Computed values

We ran r²SCAN+rVV10 on EtCOOH adsorbed on amorphous Al2O3 with 7.2 OH per nm² (coverage 0.90 × 10¹⁴ cm⁻², molecular state) (remark: one small patch, and a learned potential made the glass; the surface is metastable, as it has a lower form) and found that its q_ads (Bader, net) is -0.06 e and its VL shift upon adsorption is -0.56 eV.
When ring-C6 adsorbed on Ir(111) (ring-C6: a ring of bare carbon atoms) is calculated with rev-vdW-DF2, the total net Bader charge summed over the adsorbate atoms is -1.04 e, the ΔWF on adsorption, 1.03 nm² per adsorbate is -0.30 eV and the largest harmonic frequency of the adsorbed species is 1137 1/cm.
When C6H6 on CN-precovered Mo(110) (4.5 CN/nm²) (surface cell area 1.12 nm²) is calculated with rev-vdW-DF2 (remark: the layer rearranges into a higher form than its reference, and a lower one may exist), the total net Bader charge summed over the adsorbate atoms is -0.64 e, the ΔΦ_ads is -0.68 eV and the largest harmonic frequency of the adsorbed species is 3104 1/cm.
We ran r²SCAN+rVV10 on AlMe3 adsorbed on 4H-SiC(000-1), with one H on each top C atom (coverage 1.02 × 10¹⁴ cm⁻², molecular state) and found that its q_ads (Bader, net) is -0.01 e and its VL shift upon adsorption is 0.08 eV.
When SiH(NMe2)3 adsorbed on bare anatase TiO2(101) (coverage 0.86 × 10¹⁴ cm⁻², molecular state) is calculated with r²SCAN+rVV10 (remark: at best metastable, as a reacted form is lower in r2SCAN+rVV10), the q_ads (Bader, net) is 0.18 e and the VL shift upon adsorption is -1.24 eV.
We ran rev-vdW-DF2 on NH2 on C2H5-precovered Ru(10-15) (5.9 C2H5/nm²) (surface cell area 1.35 nm²) (remark: the layer has a lower arrangement that the search missed; the search may have missed a lower arrangement of the layer) and found that its total net Bader charge summed over the adsorbate atoms is -0.31 e, its ΔΦ_ads is -0.21 eV and its largest harmonic frequency of the adsorbed species is 3426 1/cm.
When Ti(CH3NCH2)(N(CH3)2) adsorbed on Si-terminated C49-TiSi2(021) (axes a < c < b) is calculated with rev-vdW-DF2, the total net Bader charge summed over the adsorbate atoms is -0.41 e, the ΔWF on adsorption, 1.36 nm² per adsorbate is -0.97 eV and the largest harmonic frequency of the adsorbed species is 3003 1/cm.
When atomic H adsorbed on Co/Si-terminated CoSi(100) precovered with 7.7 O per nm² (1.17 nm² cell) is calculated with rev-vdW-DF2 (remark: the surface itself rearranges; the layer rearranges into a lower form than its reference; an adsorbed state may be short-lived; the layer has a lower arrangement that the search missed), the total net Bader charge summed over the adsorbate atoms is -0.34 e, the ΔΦ_ads is 0.02 eV and the largest harmonic frequency of the adsorbed species is 1653 1/cm.
We ran rev-vdW-DF2 on CoH(PF3)3 adsorbed on Co(0001) (remark: some starts fell apart, so it may be short-lived) and found that its total net Bader charge summed over the adsorbate atoms is -0.60 e, its ΔWF on adsorption, 1.33 nm² per adsorbate is 0.33 eV and its largest harmonic frequency of the adsorbed species is 1018 1/cm.
When CH4 on amorphous SiO2 bearing 4.1 nm⁻² F (coverage 0.69 × 10¹⁴ cm⁻², molecular state) is calculated with r²SCAN+rVV10 (remark: one small patch, and a learned potential made the glass; the surface is metastable, as it has a lower form), the q_ads (Bader, net) is 0.01 e and the VL shift upon adsorption is -0.01 eV.
When H(ads) on Rh(111) predosed with H to 10.2 atoms per nm² (surface cell area 1.57 nm²) is calculated with rev-vdW-DF2, the total net Bader charge summed over the adsorbate atoms is -0.14 e, the ΔΦ_ads is 0.00 eV and the largest harmonic frequency of the adsorbed species is 1142 1/cm.
We ran rev-vdW-DF2 on BBB/NiSi(111) with mixed Ni/Si termination (remark: the surface itself rearranges) and found that its total net Bader charge summed over the adsorbate atoms is -1.96 e, its ΔWF on adsorption, 1.16 nm² per adsorbate is 0.02 eV and its largest harmonic frequency of the adsorbed species is 1048 1/cm.